Computed values

r2SCAN+rVV10 run on Bi4 Hg1 S7 [Cm, No. 8] finished: ⟨q_Bader⟩(Bi) = 1.37 e, ⟨q_Bader⟩(Hg) = 0.60 e, ⟨q_Bader⟩(S) = -0.87 e
r2SCAN+U run on Ba3NiTa2O9 [P-3m1] finished: energy offset ΔE to the next same-spin valence band = 0.01 eV